Calculated properties

Q: What does DFT-r2SCAN give for tetragonal Ge2 Pd2 Tm1 (space group I4/mmm)?
A: The volume per atom is 18 Å3/atom.

Q: What does r²SCAN+D4 give for PI$_{4}$Cl$_{3}$ (space group P2$_{1}$/m)?
A: The volume per atom is 40 Å3/atom.

Task: estimate the r²SCAN+U result for CrHfF$_{6}$ (space group I4/mmm).
Answer: ρ$_{calc}$ 4.14 g/cc and formation energy with respect to competing phases 34 meV/atom

Q: What does DFT-PBEsol give for Li2Cr3Ni9P7 (space group P-6)?
A: The volume per atom is 11 Å3/atom.

Q: What does r²SCAN+rVV10 give for AgTcF$_{7}$ (space group Pc) (remark: the magnetic order is undecided)?
A: The maximum local moment m$_{max}$ is 0.98 Bohr magnetons and the μ_0M_s is 0.00 T.

Q: What does DFT-HSE06 give for Na$_{3}$Au(N$_{3}$)$_{2}$ (space group P$\bar{3}$m1)?
A: The computed smallest direct gap is 1.44 eV.

Task: estimate the DFT-r2SCAN result for ZrTaN$_{3}$ (space group Pnma).
Answer: ρ$_{calc}$ 9.05 g/cc and cohesive energy 7.10 eV/atom

Task: estimate the DFT-r2SCAN result for LiScTiO$_{4}$ (space group I$\bar{4}$m2).
Answer: ρ$_{calc}$ 3.64 g/cc and cohesive energy 6.34 eV/atom

Task: estimate the DFT-r2SCAN result for Er$_{2}$Te$_{4}$O$_{11}$ (space group C2/c) (remark: 4f levels left out).
Answer: computed bandgap energy 3.8 eV

Q: What does DFT-r2SCAN give for Sc$_{5}$Ta$_{4}$N$_{6}$ (space group P$\bar{3}$m1)?
A: The ρ$_{calc}$ is 9.00 g/cc, the formation energy with respect to competing phases is 38 meV/atom, the cohesive energy is 6.99 eV/atom and the Fermi-level density of states is 0.23 per eV per atom.

Q: What does DFT-r2SCAN give for Er$_{2}$Ni$_{2}$In (space group P4/mbm)?
A: The ρ$_{calc}$ is 9.87 g/cc, the formation energy with respect to competing phases is 31 meV/atom and the Fermi-level density of states is 0.53 per eV per atom.

Task: estimate the r²SCAN+rVV10 result for Na$_{2}$GeN$_{2}$ (space group Pbcn) (non-spin-polarized).
Answer: ρ$_{calc}$ 3.62 g/cc and cohesive energy 3.49 eV/atom

Task: estimate the DFT-PBE result for Cs$_{3}$TaTe$_{4}$ (space group I$\bar{4}$3m).
Answer: ρ$_{calc}$ 4.46 g/cc and cohesive energy 3.32 eV/atom

Task: estimate the DFT-PBE result for RbGd2F7 (space group C2/m).
Answer: computed bandgap energy 4.1 eV

Task: estimate the DFT-r2SCAN result for Th$_{4}$N$_{4}$Se$_{3}$ (space group Amm2).
Answer: ρ$_{calc}$ 8.82 g/cc, formation energy with respect to competing phases 16 meV/atom and cohesive energy 6.62 eV/atom

Q: What does DFT-r2SCAN give for BaZnAsF (space group P4/nmm)?
A: The net magnetization is 0.0 μB per atom.

Task: estimate the r²SCAN+rVV10 result for CuFeCl$_{6}$ (space group P2/c).
Answer: net magnetization 0.9 μB per atom

Q: What does r²SCAN+rVV10 give for BaSi3P2S4 (space group P21)?
A: The formation energy from the elements is -0.9 eV/atom.

Q: What does DD-r²SCANH with spin-orbit coupling give for ordered ZrBr$_{0.5}$Cl$_{1.5}$ (space group Pnma)?
A: The computed bandgap energy is 0.9 eV.

Task: estimate the r²SCAN+rVV10 result for CsMnTe$_{2}$ (space group I$\bar{4}$m2).
Answer: net magnetization 1.0 μB per atom

Task: estimate the r²SCAN+rVV10 result for CoNiPt$_{2}$ (space group P4/mmm).
Answer: ρ$_{calc}$ 16.03 g/cc, formation energy with respect to competing phases -3 meV/atom, cohesive energy 5.67 eV/atom and Fermi-level density of states 0.73 per eV per atom

Q: What does DFT-r2SCAN give for Na$_{4}$CuGa$_{5}$O$_{10}$ (space group C2/m) (non-spin-polarized)?
A: The formation energy from the elements is -1.9 eV/atom.

Q: What does r²SCAN+U+rVV10 give for KLiMn$_{2}$O$_{4}$ (space group C2/m)?
A: The ρ$_{calc}$ is 3.97 g/cc.

Q: What does DFT-r2SCAN give for NiTe (space group R3m)?
A: The ρ$_{calc}$ is 8.09 g/cc, the cohesive energy is 3.65 eV/atom and the Fermi-level density of states is 0.527 per eV per atom.
Measurements on NiTe (NiAs type, P63/mmc) find a density of 8.5 g/cm³ (X-ray density, X-ray powder diffraction). Measurements on NiTe (P63/mmc) find a cohesive energy of 660 kJ/mol, or 3.42 eV per atom (heats of formation).

Q: What does r²SCAN+rVV10 give for HgPtSe$_{3}$ (space group P$\bar{3}$1c) (remark: the crystal is unstable)?
A: The exothermicity of the O$_{2}$ uptake reaction is 2.61 eV per molecule.

Task: estimate the DFT-r2SCAN result for Ta$_{6}$Fe$_{2}$Ni (space group I4/mcm).
Answer: ρ$_{calc}$ 14.94 g/cc, formation energy with respect to competing phases 48 meV/atom, cohesive energy 6.94 eV/atom and Fermi-level density of states 0.76 per eV per atom

Task: estimate the DFT-r2SCAN result for EuScAl2O6 (space group Pmc21).
Answer: ρ$_{calc}$ 5.82 g/cc, formation energy with respect to competing phases 57 meV/atom and cohesive energy 6.43 eV/atom

Q: What does r²SCAN+rVV10 give for Ca$_{2}$PbCl$_{6}$ (space group Immm)?
A: The computed smallest direct gap is 4.64 eV.

Q: What does r²SCAN+U give for SrFeSn2O6 (space group P63/mcm)?
A: The ρ$_{calc}$ is 5.30 g/cc and the formation energy with respect to competing phases is 58 meV/atom.

Q: What does a test of r²SCAN's magnetic order (no splitting calculated) give for K$_{3}$Cu$_{3}$MnF$_{12}$ (space group P$\bar{1}$)?
A: The average altermagnetic spin splitting (HSE06) is 0.000 eV.

Task: estimate the DFT-r2SCAN result for CoAu$_{2}$Ga$_{6}$ (space group Immm).
Answer: formation energy from the elements -0.2 eV/atom

Q: What does DFT-r2SCAN give for Pd6TlBi (space group P4/mmm)?
A: The net magnetization is 0.0 μB per atom.